r2SCAN+rVV10 gives atomic Cl adsorbed on bare WC(0001), ending in W (areal density of adsorbates: 1.14 nm⁻²) a surface preparation energy (distortion to the adsorption geometry) of 0.13 eV, an interaction energy of adsorbate and substrate frozen in their adsorbed geometries of -4.94 eV, a nonlocal correlation contribution to the adsorption energy (dispersion) of -0.21 eV, a ΔZPE of adsorption of 0.04 eV and a top harmonic vibrational wavenumber of the adsorbate of 301 cm⁻¹.